First-principles data

Task: estimate the SevenNet-0 (machine-learned potential) result for Cu1 Na1 Ni1 Se2 (Cm).
Answer: arithmetic mean of the Voigt and Reuss shear moduli 14.73 GPa, Young's modulus (Voigt–Reuss–Hill average) 39.97 GPa, highest Γ-point phonon frequency of the simulation cell 188.2 1/cm, VRH Poisson's ratio 0.357, speed of sound (longitudinal, polycrystalline) 3.561 km s⁻¹ and S-wave velocity of the polycrystalline material 1.681 km s⁻¹